Calculated properties

Sn₃Pb₃S₂Te₄ (Pm, monoclinic) | MACE-MPA-0 (machine-learned potential) (remark: without LO-TO splitting) | top zone-centre optical mode 187 cm-1
Sc₂PAlO₆ (R3, rhombohedral) | SevenNet-l3i5 (machine-learned potential) (remark: without LO-TO splitting) | top zone-centre optical mode 747 cm-1
XeF₂ (I4/mmm, tetragonal), external pressure of 2 GPa | HSE06+D3 (remark: without LO-TO splitting) | top zone-centre optical mode 525 cm-1
MgHg₅Se₆ (R3, rhombohedral) | MACE-MPA-0 (machine-learned potential) (remark: without LO-TO splitting) | top zone-centre optical mode 240 cm-1